Crystal & Symmetry & Case & Functional & Remark & Lowest stable charge [e] \\
\hline
zinc-blende ZnSe & F-43m & C on Zn's site & r2SCAN with HSE06 band edges & a charge may not be stable & -2 \\